Calculated properties

Formula & Symmetry & Case & Method & Remark & Defect formation energy [eV] \\
\hline
theta-Al2O3 & C2/m & neutral O vacancy (site 2 of 3), 30-atom cell, Al-rich & vdW-DF2 & doubtful: it includes the strain energy of another functional's geometry & 0.9 \\
aluminium nitride & #216 & V$_{N}^{0}$ center, supercell size: 54 atoms, chemical potential limit: Al-rich & DFT-LDA & doubtful: it includes the strain energy of another functional's geometry & 3.0 \\